K2ZrTeO6 in Fm-3m
functional: r2SCAN
ionisation energy of a hydrogen-like donor: 25.44 meV
donor Bohr radius: 16.2 Å
static permittivity ε_s in the screened Coulomb potential of a point charge: 17.2

K2BaCe2As4 in R-3m
functional: r2SCAN+rVV10
V/N: 30.8 A^3/atom

LaSmThAl6 in P6mm, interstitial hydrogen atom (H(i))
functional: PBEsol
remark: 4f moments left out
binding energy E_b of one inserted H atom: 0.51 eV
lattice volume expansion due to a single hydrogen interstitial: 1.5 Å^3
net cell magnetic moment change ΔM for one added H atom: 0.00 μ_B

BaMg2I6(20-21) slab in P-31m
functional: r2SCAN+rVV10
remark: perhaps lowered by a distortion
surface energy per unit area: 0.14 J/m2

tetragonal BiOBr in P4/nmm, (001) surface
functional: r2SCAN+rVV10
surface energy per unit area: 0.16 J/m2

Pd7InPo2 in I4/mmm
functional: r2SCAN
ΔH_f: -0.32 eV/atom

Hf2N2IBr in P21/m
functional: r2SCAN+D4
V/N: 20.1 A^3/atom

H|Si1Ge2Si1|CH3 at +1.6% strain with 19×10¹² electrons per cm²
functional: VASP (PBE, rigid bands)
Stark-induced change in the band gap: -22 meV
gate voltage: 2.54 V
capacitive effective thickness: 1.82 nm

CuMg2O2F in R-3m
functional: r2SCAN
V/N: 13.1 A^3/atom

tetragonal ReSi2
functional: PBE
mass density: 10.07 g/cm³
energy above the lowest-energy combination of other phases: 191 meV per atom
cohesive energy: 5.84 eV/atom
DOS at E_F: 0.43 per eV per atom
experiment: density 10.71 g/cm³ (tetragonal, MoSi2 type)

Y2AlSi2 in Immm, (110) surface
functional: r2SCAN
surface energy per unit area: 1.28 J/m2

LaCuOSe in P4/nmm
functional: HSE06
calculated lowest direct bandgap: 2.68 eV
experiment: band gap 2.82 eV (tetragonal, direct)

HoBiO3 in R3c
functional: r2SCAN
remark: 4f moments left out
magnetization M: 0.00 Bohr magnetons per atom

TiCr3B4 in Cm
functional: r2SCAN
V/N: 8.8 A^3/atom

ordered W0.25Mo1.75N3 in Cm, compare: mixture
functional: LDA against the same mixture
ΔE_LDA vs. competing-phase mixture: -41 meV per atom

CuGaI4 in I-4, (100) surface
functional: HSE06, with the vacuum from r2SCAN+rVV10
ionization potential from the HSE06 hybrid functional: 6.45 eV
HSE06 electron affinity of the most stable surface: 3.72 eV

CH2O2 in Pna21
functional: r2SCAN
magnetization M: 0.00 Bohr magnetons per atom

Y2CuO2Cl3 in P3m1
functional: r2SCAN+rVV10
mass density: 4.06 g/cm³
energy above the lowest-energy combination of other phases: 39 meV per atom
cohesive energy: 5.56 eV/atom

Gd3O4Cl in R-3m
functional: r2SCAN
remark: the magnetic order is undecided
magnetization M: 0.88 Bohr magnetons per atom

hexagonal WC(20-21) slab in P-6m2
functional: r2SCAN+rVV10
surface energy per unit area: 4.33 J/m2
experiment: WC (P-6m2): mean surface energy 2.8 J/m²

Cl–Si(NH)–O–Si–CN dimer under +2% strain
functional: PBE
sum of the strain and steric energies: 0.93 eV per dimer

Si: silicon with 2 Pd and 1 H added, in charge state −1, structure beb3b3
functional: our DFT code (PBEsol)
energy change from the start: -0.28 eV

CsAs4O6I in P6/mmm
functional: r2SCAN+rVV10
V/N: 19.5 A^3/atom

LiPr2FeSi4 in Amm2
functional: a learned potential, on a structure that the potential relaxed and DFT didn't
volume of the MLFF-optimized structure without DFT optimization: 17.92 A^3/atom
formation energy from a machine-learning potential on its own relaxed structure without DFT relaxation: -0.538 eV/atom
ΔE_MLIP vs. competing phases (MLIP-relaxed, not DFT-relaxed): 81 meV per atom

orthorhombic Cu2ZnGeS4
functional: r2SCAN
magnetization M: 0.00 Bohr magnetons per atom

KLiBeS2 in I-4m2, sulfur vacancy (VS)
functional: the study of a defect in DD-RSH-CAM (on r2SCAN's structures)
DD-RSH-CAM acceptor transition level of the defect relative to the valence band maximum: 4.74 eV
DD-RSH-CAM depth of the defect's deepest level from the nearer band edge: 2.60 eV
anion-vacancy donor transition level below E_C calculated with DD-RSH-CAM: 1.80 eV

ordered Rb0.5K0.5BiO3 in R3, gap: HSE06, wavelength: 589, thickness: 500
functional: r2SCAN with independent particles and HSE06's gap, where absorption reaches 1 per μm
remark: by direct transitions alone, 0.27 eV above the indirect gap
threshold energy hν for an absorption coefficient of 1 per micron: 2.85 eV

KCdPO4 in I-4
functional: r2SCAN+U, scaled to measurement
r2SCAN+U-derived photon energy of Mn(II) emission: 2.09 eV

Mg2SCl2 in R-3m
functional: optB86b-vdW
V/N: 20.4 A^3/atom

Eu2CuAsF2 in R3m
functional: r2SCAN
V/N: 18.8 A^3/atom

CoIrCl6 in F222
functional: HSE06
calculated lowest direct bandgap: 2.60 eV

CrVO4-type InPO4 in Cmcm
functional: r2SCANh
ΔH_f: -2.28 eV/atom